First-principles data

According to hybrid DFT (HSE06), C on Si's site next to Sc on Si's site in 4H-SiC (P63mc) (4H polytype, charge 0, spin 1/2, on the hexagonal site of Si and the quasi-cubic site of Si, about Cs symmetry) has a total spin-up minus spin-down population of the C atoms of 0.94 electrons, a total spin-up minus spin-down population of the Sc atoms of 0.01 electrons and a total spin-up minus spin-down population of the Si atoms of 0.05 electrons.

At the hybrid DFT (HSE06) level, a Fe(C) center in C (#227) (charge state +1, S = 1/2, approximately D2d symmetry) shows a total spin-up minus spin-down population of the C atoms of -0.23 electrons and a total spin-up minus spin-down population of the Fe atoms of 1.23 electrons.